Calculated properties

A neutral Y vacancy in Mg4YCu2 (space group R-3m) (28-atom cell) was studied in LDA, where its near-Fermi-level density of states (DOS, window half-width ≈ 0.4 eV) equals 0.442 states/eV per atom. Within HISS, Vac_{Zn}^× in tetragonal Zn2Cu3Ta (space group P4/mmm, No. 123) (24 atoms/cell) is found to have a near-Fermi-level density of states (DOS, window half-width ≈ 0.4 eV) of 0.355 states/eV per atom.